crystal & case & theory & remark & result \\
\hline
C at the Σ7 (21-30)[0001] symmetric tilt grain boundary in hcp Ru & one solute atom per 0.61 nm² & DFT (r2SCAN) & not checked against measurements; the host has moments that may be an artifact & E$_{seg}$^FS (interstitial site in bulk Ru → most stable site on either fracture surface, negative = bound) -1.64 eV \\
C at the coincidence-site-lattice interface Ru(0001)/β-Si$_{3}$N$_{4}$(0001) & one solute atom per 1.58 nm², matched at 25:3 surface cells, rotated by 30°, Si3N4 strained by 2.6% and 2.6% & DFT (r2SCAN) & not checked against measurements; an idealized interface, with no sites tried inside the Si3N4 & surface segregation energy of an interstitial solute from bulk Ru onto the Ru fracture surface (< 0 when bound) -1.79 eV \\
interfacial H in the Ru(0001)/Ti(0001) coincidence cell & one solute atom per 1.01 nm², matched at 16:13 surface cells, rotated by 13.9°, Ti strained by 2.2% and 2.2% & DFT (r2SCAN) & not checked against measurements; an idealized interface, with no sites tried inside the Ti; the conductor would break within itself first & surface segregation energy of an interstitial solute from bulk Ru onto the Ru fracture surface (< 0 when bound) -0.96 eV \\
O at the coincidence interface of Ru(0001) with N-terminated WC-type TaN(0001) & one solute atom per 1.01 nm², matched at 16:13 surface cells, rotated by 13.9°, TaN strained by 2.2% and 2.2% & DFT (r2SCAN) & not checked against measurements; an idealized interface, with no sites tried inside the TaN; the fracture surfaces are metastable & surface segregation energy of an interstitial solute from bulk Ru onto the Ru fracture surface (< 0 when bound) -4.26 eV \\